freestanding Al2O3 thin film with (001) surfaces and 6 cation layers derived from the bulk θ structure (C2/m), indices based on a 11.8 × 2.9 × 5.6 Å unit cell, 2×1 supercell, coverage of 3 HF per 34 Å² on each side | LDA on r²SCAN+rVV10 geometries (remark: not checked against measurements) | ΔE_ads per HF vs. the bare slab (exothermic if negative): -2.429 eV
elementary step HCHO* → HCO* + H* over Mo(110) in the presence of 1.7 adsorbed PhEt molecules per nm², 1.75 nm² cell, PhEt: ethylbenzene | r²SCAN+rVV10//rev-vdW-DF2 (remark: not checked against measurements; the search may have missed a lower arrangement of the layer) | surface reaction energy ΔE, each adsorbate in its own cell: -0.55 eV
MgCl2 (10-14) surface, ligand transfer Cl* + Hacnac → acnac* + HCl (acnac = 4-iminopent-2-en-2-olate), which hands acnac to a top Mg atom (originally bonded to 5 Cl), 1.56 nm² surface cell | ωB97M-V//r²SCAN+rVV10 (remark: not checked against measurements; the product has a lower form) | reaction energy from the separated reactants to the separated products: 0.51 eV | ΔE_des of the gaseous product: 0.46 eV
clean (111) surface of rhodium, O atom (in Cl3MoO; bonded to Mo) of the adsorbed product of the step MoOCl4 → MoOCl3* + Cl*, 1.01 nm⁻² coverage | PBEsol ΔSCF on r²SCAN+rVV10 geometries (remark: not checked against measurements; the product may have lower forms) | O 1s BE shift (after adding the work function of the surface without adsorbates, reference: O attached to Mo in MoOCl4 vapor): -3.84 eV
Nb in place of one Mo atom 1.7 Å below the Si-terminated hexagonal MoSi2(10-11) surface | BEEF-vdW on rescaled rev-vdW-DF2 geometries (remark: the same calculation in rev-vdW-DF2 missed its lab check on pure metals) | ΔE_sub (Nb from Nb(s), Mo to Mo(s)): -0.29 eV | segregation energy ΔE_seg referenced to a like site 4.6 Å beneath the surface (negative values favour this site): -0.16 eV
SiH3 adsorbate on the Co/Si-terminated CoSi(100) surface carrying 1.9 C2H5C5H4 per nm², surface cell area 1.56 nm² | RPBE//rev-vdW-DF2 (remark: the same calculation in rev-vdW-DF2 missed its lab check on clean surfaces) | ΔE_form (ref. SiH4(g) and H2(g)): -0.60 eV
wurtzite GaN (P63mc), S on N's site next to a vacancy of N, net spin 1 μB at charge +1 and 0 μB at charge 0 | DFT-r2SCAN (remark: such barriers missed their lab check, and real ones can be far lower) | classical barrier for electron capture at charge state +1 (configuration-coordinate diagram): 0.02 eV | electron capture barrier from Marcus theory (initial charge state +1): 0.02 eV | ΔEb for hole capture, q = 0 (classical, from potential energy curves along the configuration coordinate): 0.85 eV | Eb (Marcus), hole capture, q = 0: 0.65 eV
ClF3 on hydroxylated wurtzite-phase ZnO(0001) carrying 5.6 μ-OH groups per nm², intact molecule, surface coverage 0.92 nm^-2 | r²SCAN+rVV10 (remark: partly dissociated, with a bond stretched by over 18%; the slab has an unscreened polarization field; at best metastable, as a reacted form is lower in r2SCAN+rVV10; a bond of the surface opens) | slab deformation energy: 1.48 eV | adsorbate preparation energy: 1.33 eV | interaction energy (E_int) of the distorted fragments, adsorbate and surface: -4.86 eV | nonlocal vdW term of the adsorption energy: -0.23 eV | change in zero-point energy upon adsorption: 0.01 eV | highest normal-mode wavenumber of the adsorbate in the harmonic approximation: 613 cm⁻¹